Y2Sn in Pnma / r2SCAN / average volume of yttrium atoms by Bader partitioning: 21.2 Å³ / average volume of tin atoms by Bader partitioning: 42.5 Å³